DFT (PBEsol) gives orthorhombic Cd2HgTe3 (space group Imm2, orthorhombic) an average volume per atom of 34.3 Å³/atom.